DFT results

crystal, space group, method, remark, result
orthorhombic IrNi, Pmmn, MACE-MPA-0 (machine-learned potential), -, Hill shear modulus 118.6 GPa; VRH Young's modulus 312.4 GPa; Poisson's ratio (Hill) 0.317; vL (polycrystal) 5.242 km s⁻¹; shear sound speed (polycrystalline) 2.712 km s⁻¹; Debye characteristic temperature from elastic data 385.2 K
tetragonal Ca4GeTe5, I4/mmm, GGA-PBEsol, -, Hill shear modulus 26.71 GPa; VRH Young's modulus 66.31 GPa; elastic constant C11 78.46 GPa; elastic constant C12 38.77 GPa; elastic constant C13 12.20 GPa
rhombohedral Hf2Cr3Mn, R-3m, PET-OMat-S (machine-learned potential), -, Hill shear modulus 63.25 GPa; VRH Young's modulus 170.5 GPa; elastic constant C11 271.6 GPa; elastic constant C12 142.0 GPa; elastic constant C13 146.7 GPa; elastic constant C33 262.5 GPa
monoclinic CaCd2Ga2N4, Cm, GGA-PBEsol, -, Hill shear modulus 51.77 GPa; VRH Young's modulus 135.9 GPa; Poisson's ratio (Hill) 0.313; vL (polycrystal) 5.525 km s⁻¹; shear sound speed (polycrystalline) 2.885 km s⁻¹
orthorhombic Ti3NbC2N2, Cmmm, GFN1-xTB (tight binding), -, Hill shear modulus 140.4 GPa; VRH Young's modulus 355.9 GPa; Poisson's ratio (Hill) 0.268; vL (polycrystal) 8.153 km s⁻¹; shear sound speed (polycrystalline) 4.592 km s⁻¹; Debye characteristic temperature from elastic data 731.3 K
rhombohedral MgPb2Sn2S5, R3m, PET-OMat-S (machine-learned potential), -, Hill shear modulus 26.96 GPa; VRH Young's modulus 69.58 GPa; elastic constant C11 81.65 GPa; elastic constant C12 35.16 GPa; elastic constant C13 44.16 GPa; elastic constant C33 90.92 GPa
tetragonal ZnPbP2, I-42d, WC, -, Hill shear modulus 32.64 GPa; VRH Young's modulus 84.09 GPa; elastic constant C11 94.09 GPa; elastic constant C12 55.14 GPa; elastic constant C13 50.22 GPa; elastic constant C33 96.15 GPa
orthorhombic La2Y2BiSb, Imma, PET-MAD-S 1.6 (machine-learned potential), -, Hill shear modulus 26.33 GPa; VRH Young's modulus 67.89 GPa; largest normal-mode wavenumber at the simulation cell's Brillouin-zone center 174.5 cm⁻¹; energy relative to the composition-weighted average of LaYBi and LaYSb in their P4/nmm forms 2.100 meV/atom; Poisson's ratio (Hill) 0.289; vL (polycrystal) 3.596 km s⁻¹
cubic Ba2MgSeO6, Fm-3m, PET-OMat-S (machine-learned potential), -, Hill shear modulus 69.42 GPa; VRH Young's modulus 174.8 GPa; elastic constant C11 176.8 GPa; elastic constant C12 93.24 GPa; elastic constant C44 97.59 GPa; Poisson's ratio (Hill) 0.259
AgAuI2, P63/mmc, PET-OMAD-S (machine-learned potential), -, Hill shear modulus 4.37 GPa; VRH Young's modulus 12.42 GPa; elastic constant C11 24.19 GPa; elastic constant C12 16.75 GPa; elastic constant C13 27.79 GPa; elastic constant C33 103.7 GPa
orthorhombic Sc5Cr, Cmmm, PET-OMat-S (machine-learned potential), not the ground state, Hill shear modulus 29.93 GPa; VRH Young's modulus 75.06 GPa; Poisson's ratio (Hill) 0.254; vL (polycrystal) 5.168 km s⁻¹; shear sound speed (polycrystalline) 2.968 km s⁻¹; Debye characteristic temperature from elastic data 347.4 K
tetragonal La4AuGa, P4/mmm, MACE-MPA-0 (machine-learned potential), -, Hill shear modulus 12.25 GPa; VRH Young's modulus 33.21 GPa; elastic constant C11 52.89 GPa; elastic constant C12 36.53 GPa; elastic constant C13 32.06 GPa; elastic constant C33 43.35 GPa
tetragonal ScHfZnCd, P4mm, PET-OMat-S (machine-learned potential), -, Hill shear modulus 29.21 GPa; VRH Young's modulus 78.61 GPa; elastic constant C11 107.8 GPa; elastic constant C12 68.52 GPa; elastic constant C13 81.31 GPa; elastic constant C33 87.87 GPa
Y2Ni6B, Fm-3m, SevenNet-l3i5 (machine-learned potential), doubtful: the cell is unstable against strain in DFT, Hill shear modulus 29.80 GPa; VRH Young's modulus 83.45 GPa; elastic constant C11 189.6 GPa; elastic constant C12 114.0 GPa; elastic constant C44 25.40 GPa; Poisson's ratio (Hill) 0.400
hexagonal LaZnCd, P63/mmc, PET-OMat-S (machine-learned potential), -, Hill shear modulus 18.94 GPa; VRH Young's modulus 50.05 GPa; largest normal-mode wavenumber at the simulation cell's Brillouin-zone center 149.9 cm⁻¹; Poisson's ratio (Hill) 0.322; vL (polycrystal) 3.236 km s⁻¹; shear sound speed (polycrystalline) 1.660 km s⁻¹
trigonal Au2TiF6, P-31m, PET-MAD-S 1.6+D3(BJ) (machine-learned potential), doubtful: the cell is unstable against strain in DFT, Hill shear modulus 10.69 GPa; VRH Young's modulus 30.76 GPa; elastic constant C11 89.22 GPa; elastic constant C12 60.17 GPa; elastic constant C13 82.96 GPa; elastic constant C33 226.6 GPa
AgSO4, I-4, MACE-MPA-0 (machine-learned potential), doubtful: it relaxed to a cell whose proportions differ from the given one's by over 8%, Hill shear modulus 11.60 GPa; VRH Young's modulus 28.05 GPa; elastic constant C11 51.66 GPa; elastic constant C12 -4.44 GPa; elastic constant C13 12.42 GPa; elastic constant C33 14.94 GPa
tetragonal InAl4P5, I-4, SevenNet-l3i5 (machine-learned potential), -, Hill shear modulus 38.58 GPa; VRH Young's modulus 98.89 GPa; elastic constant C11 118.0 GPa; elastic constant C12 48.40 GPa; elastic constant C13 59.01 GPa; elastic constant C33 109.9 GPa
MoRuHg, I4mm, PET-OMAD-S (machine-learned potential), -, Hill shear modulus 68.30 GPa; VRH Young's modulus 180.7 GPa; elastic constant C11 271.3 GPa; elastic constant C12 106.5 GPa; elastic constant C13 141.3 GPa; elastic constant C33 210.5 GPa
trigonal Ge2Sn3S7Se3, P3m1, rVV10, -, Hill shear modulus 17.78 GPa; VRH Young's modulus 45.99 GPa; elastic constant C11 106.0 GPa; elastic constant C12 34.64 GPa; elastic constant C13 20.33 GPa; elastic constant C33 32.81 GPa
monoclinic MgZn2C3N6, C2/m, PET-OMat-S (machine-learned potential), -, Hill shear modulus 30.09 GPa; VRH Young's modulus 81.77 GPa; largest normal-mode wavenumber at the simulation cell's Brillouin-zone center 2079 cm⁻¹; energy relative to the composition-weighted average of MgCN2 and ZnCN2 in their R-3m forms 0.060 meV/atom; Poisson's ratio (Hill) 0.359; vL (polycrystal) 6.304 km s⁻¹
orthorhombic TaTiMo2P4, Pmm2, PET-OMAD-S (machine-learned potential), -, Hill shear modulus 117.8 GPa; VRH Young's modulus 293.4 GPa; Poisson's ratio (Hill) 0.246; vL (polycrystal) 6.712 km s⁻¹; shear sound speed (polycrystalline) 3.897 km s⁻¹; Debye characteristic temperature from elastic data 527.0 K
orthorhombic Ag2SiSe3, Cmc21, PET-OMAD-S (machine-learned potential), -, Hill shear modulus 13.86 GPa; VRH Young's modulus 37.99 GPa; Poisson's ratio (Hill) 0.370; vL (polycrystal) 3.478 km s⁻¹; shear sound speed (polycrystalline) 1.578 km s⁻¹; Debye characteristic temperature from elastic data 183.9 K
rhombohedral CdZnAl4O8, R3m, GGA-PBEsol, -, Hill shear modulus 71.73 GPa; VRH Young's modulus 191.0 GPa; elastic constant C11 303.7 GPa; elastic constant C12 125.2 GPa; elastic constant C13 128.0 GPa
tetragonal YAu5As, P4/mmm, MACE-MPA-0 (machine-learned potential), -, Hill shear modulus 7.04 GPa; VRH Young's modulus 20.51 GPa; elastic constant C11 94.41 GPa; elastic constant C12 79.51 GPa; elastic constant C13 71.50 GPa; elastic constant C33 91.46 GPa
orthorhombic ScGaAlN3, Imm2, MACE-MPA-0 (machine-learned potential), -, Hill shear modulus 106.5 GPa; VRH Young's modulus 274.1 GPa; Poisson's ratio (Hill) 0.286; vL (polycrystal) 8.358 km s⁻¹; shear sound speed (polycrystalline) 4.575 km s⁻¹; Debye characteristic temperature from elastic data 705.3 K
YTaN2, P63/mmc, MACE-MPA-0 (machine-learned potential), -, Hill shear modulus 153.5 GPa; VRH Young's modulus 386.6 GPa; elastic constant C11 496.1 GPa; elastic constant C12 187.6 GPa; elastic constant C13 147.5 GPa; elastic constant C33 457.6 GPa
tetragonal ScSb2O4Cl, P4/mmm, PET-OMat-S+D3(BJ) (machine-learned potential), -, Hill shear modulus 49.33 GPa; VRH Young's modulus 124.4 GPa; elastic constant C11 192.1 GPa; elastic constant C12 119.1 GPa; elastic constant C13 37.93 GPa; elastic constant C33 95.31 GPa
hexagonal RbLa2TlSe4, P-6m2, PET-MAD-S 1.6 (machine-learned potential), -, Hill shear modulus 17.48 GPa; VRH Young's modulus 44.42 GPa; elastic constant C11 60.47 GPa; elastic constant C12 23.57 GPa; elastic constant C13 19.72 GPa; elastic constant C33 46.74 GPa
orthorhombic Ga3AlP2Sb2, Amm2, GGA-PBEsol, -, Hill shear modulus 38.17 GPa; VRH Young's modulus 95.91 GPa; Poisson's ratio (Hill) 0.256; empirically estimated Vickers hardness 5.763 GPa; vL (polycrystal) 5.005 km s⁻¹
orthorhombic Zn4SSe2Te, Amm2, Stillinger-Weber (force field), -, Hill shear modulus 34.15 GPa; VRH Young's modulus 89.63 GPa; largest normal-mode wavenumber at the simulation cell's Brillouin-zone center 413.4 cm⁻¹; Poisson's ratio (Hill) 0.312; vL (polycrystal) 4.955 km s⁻¹; shear sound speed (polycrystalline) 2.589 km s⁻¹
cubic CsVF3, Pm-3m, GAM, -, Hill shear modulus 34.39 GPa; VRH Young's modulus 87.41 GPa; maximum atom-resolved spin moment 2.735 Bohr magnetons; Poisson's ratio (Hill) 0.271; vL (polycrystal) 4.768 km s⁻¹; shear sound speed (polycrystalline) 2.673 km s⁻¹